DFT results

When TiBaN2 (No. 129) is calculated with GAM, the E_f is -0.78 eV/atom.

We ran PBEsol on mercury(II) molybdate (No. 15) and found that its E_f is -1.48 eV/atom.

We ran LDA on Cu2B2STe3 (No. 5) and found that its E_f is 0.03 eV/atom.

We ran LDA on TlLaS2 (No. 160) (remark: doubtful: it includes the strain energy of another functional's geometry) and found that its E_f is -1.50 eV/atom.

When Li4Na2PSb (No. 25) is calculated with optPBE-vdW, the E_f is -0.58 eV/atom.

We ran PET-MAD-S 1.6 (machine-learned potential) on Be2Li3NaTeS3 (No. 8) and found that its E_f is -1.20 eV/atom.

When Au2HgSnS3Te (Cm) is calculated with HSE06 (remark: doubtful: it includes the strain energy of another functional's geometry), the E_f is -0.14 eV/atom.

We ran r²SCAN+rVV10 on PbBi2CdO6 (No. 146) and found that its E_f is -1.24 eV/atom.

When Al4NbSc (No. 216) is calculated with MACE-MPA-0 (machine-learned potential), the E_f is -0.40 eV/atom.

We ran r2SCAN on Na2RbLiS2 (No. 99) and found that its E_f is -1.16 eV/atom.

We ran r2SCAN on ScNaTe2 (No. 166) and found that its E_f is -1.42 eV/atom.

When silver gallium telluride (No. 160) is calculated with PET-OMat-S (machine-learned potential), the E_f is -0.21 eV/atom. When AgGaTe2 (I-42d) is measured, the formation enthalpy is -140.2 kJ/mol.

When Zn4Au4CdMgBa2 (No. 12) is calculated with r2SCAN, the E_f is -0.51 eV/atom.

When InZnRuZr (No. 216) is calculated with r2SCAN, the E_f is -0.28 eV/atom.

We ran AM05 on NiPtCu8 (P2/m) and found that its E_f is -0.04 eV/atom.

When chalcopyrite magnesium germanium phosphide is calculated with LDA, the E_f is -0.30 eV/atom.

When Zn3TiSc2 (No. 65) is calculated with MACE-MPA-0 (machine-learned potential), the E_f is -0.29 eV/atom.

When Nb2Zn (I4/mcm) is calculated with AM05 (remark: doubtful: it includes the strain energy of another functional's geometry), the E_f is 0.02 eV/atom.

When Ta3S2 (No. 139) is calculated with vdW-DF-cx, the E_f is -0.80 eV/atom.

We ran PBEsol on GeSnSSe (Cm) and found that its E_f is -0.36 eV/atom.

We ran r2SCAN on Ca2Se3 (No. 109) and found that its E_f is -1.67 eV/atom.

When SnGe2SeTeS (No. 8) is calculated with PBEsol, the E_f is -0.24 eV/atom.

We ran HSE06 on ZnRu2La2 (No. 71) (remark: doubtful: it includes the strain energy of another functional's geometry) and found that its E_f is -0.28 eV/atom.

When TaTiGe (No. 129) is calculated with PET-OMAD-S (machine-learned potential), the E_f is -0.49 eV/atom.

We ran MACE-MPA-0 (machine-learned potential) on Ni2ZrSi2 (No. 139) and found that its E_f is -0.83 eV/atom.

When InAlPSb (R3m) is calculated with LDA (remark: doubtful: it includes the strain energy of another functional's geometry), the E_f is -0.15 eV/atom.

We ran SevenNet-0 (machine-learned potential) on InNa2Gd3S6 (No. 12) and found that its E_f is -1.70 eV/atom.

We ran HSE06 on AlTaTi (No. 194) and found that its E_f is -0.37 eV/atom.

We ran r2SCAN on IrRh2Al3 (P4/mmm) and found that its E_f is -1.13 eV/atom.

When CuInOS (No. 166) is calculated with r2SCAN, the E_f is -0.92 eV/atom.

When InNa5O4 (No. 12) is calculated with MACE-MPA-0 (machine-learned potential), the E_f is -1.44 eV/atom.

When ReSeTe (Pm) is calculated with vdW-DF3-opt1, the E_f is -0.02 eV/atom.